First-principles data

Cu2CdO3 (P2/m) was studied in OFR2, where its DOS within ~0.4 eV of E_F equals 0.305 states/eV per atom.
B on the Be site (site 2 of 2) in BeP2 (C2/c) (1 in 8) was studied in TM, where its computed width of the largest electronic gap close to E_F equals 0.535 eV and its computed energy separation between the highest filled and lowest empty states equals 0.000 eV.
a Sn2Ni3Cu2(010) slab (Cm) (3.9 Å film) was studied in PBEsol, where its DOS within ~0.2 eV of E_F equals 0.888 states/eV per atom.
Within PBEsol, a neutral Rh-on-Pt antisite (site 5 of 5) in Pt14RhW (P4/mmm) (32-atom cell) is found to have a DOS within ~0.4 eV of E_F of 1.217 states/eV per atom.
Within PBEsol, Ir substituting for V in ilmenite-type CuVO3 (R-3) (1 in 8) is found to have a computed width of the largest electronic gap close to E_F of 0.403 eV and a computed energy separation between the highest filled and lowest empty states of 0.000 eV.
Within HSEsol, Rh3MnSc2 (Cmmm) is found to have a net magnetic moment μ of 0.77 Bohr magnetons per atom.
Within r²SCAN, MnRe3Al2 (Amm2) is found to have a DOS within ~0.4 eV of E_F of 0.519 states/eV per atom and an alloy formation enthalpy from the I4/mmm parent compounds Mn2Al and Re2Al of 30.36 meV/atom.
Al3GaSbPAs2 (Amm2) was studied in HSE06, where its computed band gap E_g equals 1.31 eV.
Within PBEsol, AuPtCa2 (P4/mmm) is found to have an atomic volume of 21.5 Å3/atom.
Sc on the Ti site in InRhIrTi (I-4m2) (1 in 8) was studied in PBEsol, where its substitutional energy equals -0.32 eV.
Within r²SCAN+SOC, the (001) surface of CaMgIn (Pnma) (13.1 Å film) is found to have a DOS within ~0.2 eV of E_F of 0.701 states/eV per atom.
a CuBaSi(11-20) slab (P-6m2) (6.2 Å film) was studied in r²SCAN, where its DOS within ~0.2 eV of E_F equals 0.653 states/eV per atom.
PdSc6Si2 (P-62m) was studied in TM, where its DOS within ~0.2 eV of E_F equals 1.536 states/eV per atom.
Within r²SCAN, the (010) surface of Ca3Ir2Ge4 (C2/m) (4.3 Å film) (remark: doubtful) is found to have a DOS within ~0.2 eV of E_F of 0.427 states/eV per atom.
Mg2Ba2AsPH2 (P31m) was studied in DD-RSH-CAM, where its computed band gap E_g equals 2.65 eV.
Al4YMg (P-3m1) was studied in r²SCAN+rVV10+SOC, where its computed band gap E_g equals 0.00 eV.
Pb substituting for In (site 2 of 2) in Pd12AuIn3 (P4/mmm) (1 in 6) was studied in PBEsol, where its DOS within ~0.4 eV of E_F equals 0.803 states/eV per atom.
Within WC, a neutral Ba-on-Ca antisite in Ca2SrBa9 (P4/mmm) (24-atom cell, from the pure elements) (remark: doubtful: it includes the strain energy of another functional's geometry) is found to have a ΔE_f of -0.25 eV.
Within r²SCAN, a MoV(110) slab (P4/nmm) (10.8 Å film) is found to have a surface energy of 2.90 J/m^2.
A neutral Pt vacancy in MoRh4Pt4 (I4/mmm) (27-atom cell) was studied in r²SCAN, where its average outward displacement of the defect's nearest neighbors equals -0.065 Å and its maximum host-atom displacement Δr_max equals 0.123 Å.
The (010) surface of SrLaCuSe3 (P21/m) (10.3 Å film) was studied in WC (remark: doubtful: it includes the strain energy of another functional's geometry), where its surface energy equals 0.73 J/m^2.
a Ge3Te4(110) slab (C2/m) (11.4 Å film) was studied in LDA, where its DOS within ~0.2 eV of E_F equals 0.382 states/eV per atom.
Within r²SCAN, a WCaO4(101) slab (I41/a) (14.2 Å film) is found to have a surface energy of 0.70 J/m^2.
a MoW2N3(11-20) slab (P-6m2) (4.3 Å film) was studied in PBEsol, where its surface energy equals 2.32 J/m^2.